First-principles data

crystal  space group  theory  calculated band gap [eV]  experiment
CrSbO4  I41md  HSE06 hybrid DFT  2.7  -
Cs2PtXe  Fm-3m, cubic  HSE06 hybrid DFT  2.4  -
Ca2ThBr6  P21/m  HSE06 hybrid DFT  0.8  -
BaGa2SiSe6  P1, triclinic  HSE06 hybrid DFT  3.0  BaGa2SiSe6 (trigonal, R3): band gap = 2.88 eV
La3Rh2Si3  Cmcm, orthorhombic  r2SCAN meta-GGA  0.0  -
Na2TeI6  R-3, rhombohedral  G0W0 with spin-orbit coupling  2.6  -
CsRbMoO4  P63mc, hexagonal  DFT (PBE)  4.3  -
HfTaCo  Fddd, orthorhombic  DFT (PBE)  0.0  -
NaYB8  Cmmm  r2SCAN meta-GGA  0.0  -
RbH2AsO4  Fdd2, orthorhombic  HSE06 hybrid DFT  6.0  -
sodium pyrosilicate  C2, monoclinic  HSE06 hybrid DFT  5.2  -
NaCaBi  Pnma, orthorhombic  DFT (PBE)  0.3  -
AlCrV2O6  R3, rhombohedral  r2SCAN+U  1.1  -
YSeF  P42/mmc  r2SCAN meta-GGA  2.4  -
PH5Cl4  Cm, monoclinic  r2SCAN+rVV10  5.2  -
Ba2PdTeO6  Fm-3m  HSE06 hybrid DFT  1.2  -
barium zinc fluoride  I41/a, tetragonal  HSE06 hybrid DFT  7.6  -
Na2GeB3  R-3m, rhombohedral  HSE06 hybrid DFT  1.6  -
Mn2VO3(PO4)  Cm, monoclinic  r2SCAN+U  1.6  -
Ca3Ni5Ga  I212121, orthorhombic  r2SCAN meta-GGA  0.0  -
Cs2AuI  R-3m  HSE06 hybrid DFT  3.5  -
Cr2VO6  Pna21, orthorhombic  r2SCAN+U  0.1  -
Bi2Cu3Te3I3  P31m, trigonal  HSE06 hybrid DFT  1.6  -
AgAuS  Cmme, orthorhombic  HSE06 hybrid DFT  2.6  -